Computed values

Y2PtAl in P21/m was studied in DFT (r2SCAN), where its Y 4d contribution to N(EF) in states per eV per Y atom equals 0.67, its Pt 5d contribution to N(EF) in states per eV per Pt atom equals 0.17 and its Al 3p contribution to N(EF) in states per eV per Al atom equals 0.78.
V5CrMn6 in Immm, #71 was studied in DFT (r2SCAN), where its d ln μ/d ln V of the magnetic moment μ equals 1.45 and its inverse volume compressibility equals 90.3 GPa.
Within DFT (r2SCAN), Mn3FePt12 in P4/mmm, #123 is found to have a computed fundamental gap including spin–orbit effects of 0.00 eV.
Within r²SCAN+U, CaVMoO6 in Cc, #9 is found to have a hole effective density of states (Nv) at 300 K of 1.1e+21 cm^-3, an energy separation to the next valence band of the same spin of 0.00 eV and an energy separation between the spin-up and spin-down valence-band maxima of 1.93 eV.